Calculated properties

Calculations on an O atom (bonded to 2 In and 1 Ga at 1.83 to 2.21 Å) in amorphous InGaZnO4 (defect-free, quenched sample 8) with HSE06 on r2SCAN geometries (remark: such values missed their lab check; a learned potential made the glass) yield a ¹⁷O QCC (C_Q) of -5.23 MHz.